When monoclinic Ba2RbP5O15 (Pc, #7) is calculated with revTPSS, the a-axis length is 8.789 Å, the lattice parameter b is 7.404 Å, the c-axis lattice parameter is 14.071 Å and the unit-cell angle β is 128.72 °.